r2SCAN meta-GGA predicts that GaZnMg2 (P4/mmm) has a V/N of 18.0 Å^3/atom.